## Br-transfer step from adsorbed SiH3Br to the Mo(110) surface, SiH3Br* → SiH3* + Br*
r²SCAN+rVV10//rev-vdW-DF2 results
remark: the same calculation in rev-vdW-DF2 missed its lab check; it probably has a faster way to split; no saddle, as the path falls straight to the products
energy of the proposed path's top above the adsorbed reactant: 0.09 eV
energy of the proposed path's top relative to the gas-phase reactant: -2.78 eV